DFT results

1. Sr7Ge2S6(110) slab (space group Fmm2, #42): DFT (r2SCAN) ionization potential (IP) 3.6 eV
2. LiRuTeO6 (space group P-31c), face: (0 0 1): DFT (r2SCAN) weighted surface energy of the Wulff shape 0.46 J/m², proportion of the equilibrium particle surface occupied by the dominant facet type 50 %, equilibrium morphology flatness 3.18, elongation of the equilibrium morphology 1, Wulff shape sphericity Ψ 0.76, ΔEf (5 nm particle) -1.196 eV/atom
3. Ta3Ni4Si4(121) slab (space group Immm, #71), NSP calculation: DFT (r2SCAN) surface energy 1.9 J/m²
4. ZrCu2Zn3(11-20) slab (space group P6/mmm, #191): DFT (r2SCAN) surface energy 1.5 J/m²
5. Zr7Sn15TaTcO48 (space group P1): DFT (r2SCAN) calculated bandgap 0.9 eV
6. HfRuIrIn(100) slab (space group F-43m, #216): DFT-PBEsol surface energy 2.6 J/m²
7. RaSi2O5 (space group Pnma, #62): hybrid DFT (HSE06) calculated bandgap 6.3 eV
8. TlBa22BiTh8S56 (space group Cm, #8): r²SCAN+rVV10 volume per atom 28 Å³ per atom
9. Ba2Bi2O5 (space group Pbam): DFT (r2SCAN) (remark: with spin-orbit coupling) energy relative to the most stable decomposition products 41 meV/atom
10. Ti2Mo3S (space group P4/nmm, #129): rev-vdW-DF2 ρ_calc 7.33 g/cc, energy relative to the most stable decomposition products 94 meV/atom, Fermi-level density of states 0.53 per eV per atom
11. Mg2Mn2Ta2O9 (space group P-3c1, #165): hybrid DFT (HSE06) calculated bandgap 4.4 eV
12. V14Si5O24 (space group P-3m1): DFT (r2SCAN) (remark: the magnetic order is undecided) magnetic moment 0.0 μB per atom
13. ordered Sr0.5Ca0.5O2 (space group C2, #5): DFT (r2SCAN) volume per atom 14 Å³ per atom
14. Os3Sb2S4 (space group P21/c): r²SCAN+rVV10 ρ_calc 9.71 g/cc, energy relative to the most stable decomposition products 207 meV/atom, atomisation energy per atom 5.05 eV/atom
15. Ga2Cr(BO3)3 (space group C2/c, #15): hybrid DFT (HSE06) calculated bandgap 4.7 eV
16. ScInSnS3 (space group P21/m, #11): r²SCAN+rVV10 volume per atom 24 Å³ per atom